InGaZnO4 quenched into the amorphous state at 270 K ps⁻¹, Zn atom (bonded to 4 O; 2.13 Å from the defect) at interstitial H (charge -1; as a hydroxyl; nearest metals Zn at 2.1 Å, Ga at 2.3 Å, Ga at 2.5 Å, In at 2.9 Å and In at 3.2 Å); LAK on r2SCAN geometries (remark: such values missed their lab check; a learned potential made the glass; metals trap two of the electrons, and in HSE06 such forms are almost never as stable as charge +1; includes a lasting rearrangement of the glass); nuclear quadrupole coupling constant C_Q of ⁶⁷Zn: 26.2 MHz